Simulation summary

Calculations on germanium disulphide (GeS2) in Ibam, #72 with rVV10 yield a frequency of the lowest Γ-point optical mode (negative values denote imaginary frequencies) of 82.13 cm-1.
With PET-OMAD-S (machine-learned potential), we obtain for intermetallic Hf2AgCd in P4mm, #99 ((001) biaxial strain, ε = -1.5%) a frequency of the lowest Γ-point optical mode (negative values denote imaginary frequencies) of 81.23 cm-1.
Calculations on Y2InGaO6 (yttrium indium gallium oxide) in P-6m2, #187 with DFT-PBEsol yield a frequency of the lowest Γ-point optical mode (negative values denote imaginary frequencies) of 16.78 cm-1.
With SevenNet-l3i5 (machine-learned potential), we obtain for NiFe7N2 (nickel iron nitride) in P4/mmm, #123 a frequency of the lowest Γ-point optical mode (negative values denote imaginary frequencies) of 25.03 cm-1.
With r2SCAN+D3(BJ), we obtain for CdSnO2 (cadmium tin oxide) in P4mm, #99 (at 1 GPa) a frequency of the lowest Γ-point optical mode (negative values denote imaginary frequencies) of 115.2 cm-1.
Calculations on BiGa2AlP4 (bismuth gallium aluminum phosphide) in Pm, #6 with PET-OMat-S (machine-learned potential) yield a frequency of the lowest Γ-point optical mode (negative values denote imaginary frequencies) of 48.64 cm-1.
Calculations on InBN2 in P-4m2, #115 (ε_[110] = +1.5%, uniaxial) with DFT (LDA) yield a frequency of the lowest Γ-point optical mode (negative values denote imaginary frequencies) of 252.8 cm-1.
Calculations on Al3Ga2Sb4As in R3m, #160 with MACE-MPA-0 (machine-learned potential) yield a frequency of the lowest Γ-point optical mode (negative values denote imaginary frequencies) of 35.82 cm-1.
With DFT-PBEsol, we obtain for CuAu-I ordered InGaAs2 in P-4m2, #115 (at 1.5 GPa) a frequency of the lowest Γ-point optical mode (negative values denote imaginary frequencies) of 53.76 cm-1.
With DFT (r2SCAN), we obtain for RbBiO2 (rubidium bismuth oxide) in C2/c, #15 a frequency of the lowest Γ-point optical mode (negative values denote imaginary frequencies) of 59.09 cm-1.
Calculations on magnesium monosulfide (MgS) in P63mc, #186 ((0001) biaxial strain, ε = -1%) with DFT-PBEsol yield a frequency of the lowest Γ-point optical mode (negative values denote imaginary frequencies) of 32.60 cm-1, a one-third of the trace of the high-frequency dielectric tensor of 4.148, a directionally averaged long-wavelength refractive index of 2.037 and an optical birefringence (extraordinary minus ordinary) of 0.010. Measurements on unstrained MgS (B1, Fm-3m) find a refractive index of 2.271 (at 589 nm). Measurements on unstrained MgS (rock-salt, Fm-3m) find an electronic permittivity of 5.11.
With DFT-PBE, we obtain for LiMgPdSn in F-43m a frequency of the lowest Γ-point optical mode (negative values denote imaginary frequencies) of 121.9 cm-1.
Calculations on Sc2MgO4 (scandium magnesium oxide) in R3m, #160 (at 2.5 GPa) with DFT-PBEsol yield a frequency of the lowest Γ-point optical mode (negative values denote imaginary frequencies) of 110.0 cm-1, a one-third of the trace of the high-frequency dielectric tensor of 4.144, a directionally averaged long-wavelength refractive index of 2.036 and an optical birefringence (extraordinary minus ordinary) of -0.062.
Calculations on AlBN2 in P3m1, #156 (uniaxially strained by +2.4% along [0001], zero transverse strain) with DFT-PBEsol yield a frequency of the lowest Γ-point optical mode (negative values denote imaginary frequencies) of 301.6 cm-1, a one-third of the trace of the high-frequency dielectric tensor of 5.030, a directionally averaged long-wavelength refractive index of 2.243 and an optical birefringence (extraordinary minus ordinary) of 0.040.
With SevenNet-l3i5 (machine-learned potential), we obtain for NdNi3C in Pm-3m a frequency of the lowest Γ-point optical mode (negative values denote imaginary frequencies) of -116.0 cm-1.
Calculations on CuAu-ordered Ga2PAs with PBE+rVV10L yield a frequency of the lowest Γ-point optical mode (negative values denote imaginary frequencies) of 85.11 cm-1.
With rev-vdW-DF2, we obtain for MoWSe3Te in P3m1, #156 a frequency of the lowest Γ-point optical mode (negative values denote imaginary frequencies) of 24.94 cm-1.
With EAM (force field), we obtain for MoSi2-type Ni2Ta (at 5 GPa) (remark: doubtful: it relaxed to a cell whose proportions differ from the given one's by over 8%) a frequency of the lowest Γ-point optical mode (negative values denote imaginary frequencies) of 179.7 cm-1.
Calculations on TaSiC2 in R3m, #160 with PET-OMat-S (machine-learned potential) yield a frequency of the lowest Γ-point optical mode (negative values denote imaginary frequencies) of 141.7 cm-1.
Calculations on tetragonal bismuth(III) oxychloride (at 6 GPa) with PBE+D3(BJ) yield a frequency of the lowest Γ-point optical mode (negative values denote imaginary frequencies) of 78.64 cm-1.
With PET-OMAD-S (machine-learned potential), we obtain for Hf3Cu4As2 (hafnium copper arsenide) in P-62m, #189 a frequency of the lowest Γ-point optical mode (negative values denote imaginary frequencies) of 82.35 cm-1.
With DFT-PBEsol, we obtain for SnSiO4 in Pmn21, #31 (+1.5% biaxial strain in (100), no Poisson relaxation) a frequency of the lowest Γ-point optical mode (negative values denote imaginary frequencies) of 121.6 cm-1, a one-third of the trace of the high-frequency dielectric tensor of 4.182 and a directionally averaged long-wavelength refractive index of 2.045.
With rigid-ion Morse (force field), we obtain for titanium orthosilicate (TiSiO4) in I41md, #109 a frequency of the lowest Γ-point optical mode (negative values denote imaginary frequencies) of -50.99 cm-1.
With PET-OMAD-S (machine-learned potential), we obtain for SnSi2C3 in P3m1, #156 ((0001) biaxial strain, ε = -3%) a frequency of the lowest Γ-point optical mode (negative values denote imaginary frequencies) of 133.5 cm-1.
With DFT-PBE, we obtain for a nanosheet of WSSe (in-plane εxx = εyy = -1%) a frequency of the lowest Γ-point optical mode (negative values denote imaginary frequencies) of 198.2 cm-1.
With DFT (LDA), we obtain for Hg2SSe in R-3m a frequency of the lowest Γ-point optical mode (negative values denote imaginary frequencies) of -61.50 cm-1.
With DFT-PBE, we obtain for a sheet of GeI2 (on the lattice of SnI2) a frequency of the lowest Γ-point optical mode (negative values denote imaginary frequencies) of -27.26 cm-1.
With GFN1-xTB (tight binding), we obtain for MoWS2Se2 in P-6m2, #187 ((0001) biaxial strain, ε = +1.5%) (remark: doubtful: it relaxed to a cell whose proportions differ from the given one's by over 8%) a frequency of the lowest Γ-point optical mode (negative values denote imaginary frequencies) of 22.65 cm-1.
Calculations on Fe3Si in Pm-3m with DFT-PBEsol yield a frequency of the lowest Γ-point optical mode (negative values denote imaginary frequencies) of 212.3 cm-1.
Calculations on BeZnSe2 (beryllium zinc selenide) in P3m1, #156 with DFT-PBE yield a frequency of the lowest Γ-point optical mode (negative values denote imaginary frequencies) of 71.41 cm-1 and a one-third of the trace of the high-frequency dielectric tensor of 6.487.
Calculations on intermetallic TaNbPt6 in P4/mmm, #123 with PET-OMat-S (machine-learned potential) yield a frequency of the lowest Γ-point optical mode (negative values denote imaginary frequencies) of 75.45 cm-1.
Calculations on CuAu-type copper indium selenide (at 1 GPa) with PET-MAD-S 1.6 (machine-learned potential) yield a frequency of the lowest Γ-point optical mode (negative values denote imaginary frequencies) of 51.11 cm-1.